Ga2GeSe (I-42d)
functional: G0W0 from r²SCAN, with spin-orbit coupling where it matters, averaged at 300 K, over all directions
mean hole mass by G0W0: 0.604 mₑ

Sr2Cu2ZnO2S2 (I4/mmm)
functional: DFT-HSE06
volume: 15.9 Å³ per atom

orthorhombic NdGeSi (Imma)
functional: DFT-r2SCAN
volume: 21.9 Å³ per atom

Zn2Al2S5 (C2)
functional: evGW0 from r²SCAN
least direct gap by evGW0: 4.83 eV

rhombohedral ordered Mg0.5Zn0.5Te0.5Se0.5 (R3m)
functional: DFT-HSE06
volume: 27.9 Å³ per atom

tetragonal BaNb5O8 (P4/m)
functional: DFT-r2SCAN
energy of formation: -2.72 eV per atom

SmCoSi (P4/nmm)
functional: DFT-r2SCAN
remark: 4f levels left out
theoretical band gap: 0.00 eV

hexagonal Mg2PtGa (P63/mmc)
functional: DFT-r2SCAN
volume: 17.7 Å³ per atom

monoclinic Hf2Ti2N3 (C2/m)
functional: DFT-r2SCAN
energy of formation: -1.77 eV per atom

orthorhombic Fe2C (Pnnm)
functional: r²SCAN+rVV10
largest atomic moment: 1.93 μB
magnetisation: 1.58 T
size of the spin polarisation at Fermi level: 66 %
lead of parallel spins over the best other order: 10 meV per magnetic atom
observed: Fe2C (ε): saturation moment per atom 1.15 μB

alpha-Ta5Si3 (I4/mcm)
functional: r²SCAN, from the optical spectrum
plasma energy of the free electrons: 2.61 eV

orthorhombic ordered Mg0.5Zn0.5Se (Pmn21)
functional: r²SCAN+rVV10
bulk modulus: 58 GPa